Computed values

At the r2SCAN level, the (001) Ti4NbC4 surface (space group C2/m, #12) shows a work function of 3.14 eV. At the r2SCAN level, Hf3NbN4 (space group R-3m, #166) shows a density of 12.49 g/cm³, an energy above competing phases of 72 meV/atom, a cohesive energy of 7.33 eV/atom and a states at Fermi level of 0.34 per eV per atom. At the r2SCAN level, Ho4Ir7Ge6 (space group Im-3m, #229) shows a plasma energy in r2SCAN of 2.56 eV, a resistivity at 300 K of a square wire 8 nm wide in r2SCAN of 68.1 μΩ cm, a phonon-limited resistivity at 77 K by Ziman's formula in r2SCAN of 6.53 μΩ cm, a Drude lifetime of the electrons at 300 K in r2SCAN of 17.9 fs, a rise of the phonon-limited resistivity with temperature at 300 K in r2SCAN of 0.361 % per K and a ratio of the highest to the lowest resistivity by direction in r2SCAN of 1.00. At the HSE06 level, Mg2TaN3 (space group Cmc21) shows a formation energy of -1.12 eV per atom. According to r2SCAN+rVV10, Sn3S (space group Pmm2) has a volume of 26.6 Å³ per atom. According to r2SCAN+rVV10, CsI2F (space group P4/mmm) has a bulk modulus of 20 GPa. According to Meep, on r2SCAN, Ba6IrO2 (space group C2/m, #12) (gap: HSE06, wavelength: 365, period: 100, width: 30, height: 150) has a wire-grid extinction ratio at 365 nm of 14.4 dB and a wire-grid transmittance at 365 nm of 63 %. According to r2SCAN, CoNi3Si8 (space group Pm-3m, #221) has a bulk modulus of 177 GPa. According to HSE06, Al6C3N2 (space group R-3m, #166) (temperature: 300, grain: 20) has a lattice thermal conductivity in its best direction at 300 K by the Boltzmann equation in HSE06 of 26.24 W/(m K), a mean lattice thermal conductivity with one isotope of each element at 300 K by the Boltzmann equation in HSE06 of 25.14 W/(m K), a share of the heat-carrying phonons' scattering that is by four-phonon collisions at 300 K by the Boltzmann equation in HSE06 of 6.4 %, a free path beyond which half of the heat is carried at 300 K by the Boltzmann equation in HSE06 of 37.0 nm, a lattice thermal conductivity along a at 300 K by the Boltzmann equation in HSE06 of 26.24 W/(m K) and a lattice thermal conductivity along b at 300 K by the Boltzmann equation in HSE06 of 26.24 W/(m K). According to r2SCAN, SrAg2GeS4 (space group I222, #23) has a shear modulus of 18 GPa and a Young's modulus of 49 GPa. According to r2SCAN, PdP3 (space group Im-3, #204) has a spread of the superconducting gap over the Fermi surface in r2SCAN, with any correction for spin-orbit coupling of 42 %, a London penetration depth without defects of 100 nm, a coherence length without defects in r2SCAN, with any correction for spin-orbit coupling of 36 nm, a product of λ and the phonons' mean square energy in r2SCAN, with any correction for spin-orbit coupling of 847 meV² and a logarithmic mean energy of the phonons that couple in r2SCAN, with any correction for spin-orbit coupling of 29.4 meV. According to r2SCAN, BiScS3 (space group R3c, #161) has a lattice thermal conductivity along a at 300 K by the Boltzmann equation in r2SCAN of 2.07 W/(m K), a lattice thermal conductivity along b at 300 K by the Boltzmann equation in r2SCAN of 2.07 W/(m K), a lattice thermal conductivity along c at 300 K by the Boltzmann equation in r2SCAN of 2.55 W/(m K), a free path beyond which half of the heat is carried at 300 K by the Boltzmann equation in r2SCAN of 51.8 nm, a mean lattice thermal conductivity with one isotope of each element at 300 K by the Boltzmann equation in r2SCAN of 2.23 W/(m K) and a share of the heat-carrying phonons' scattering that is by four-phonon collisions at 300 K by the Boltzmann equation in r2SCAN of 11.0 %.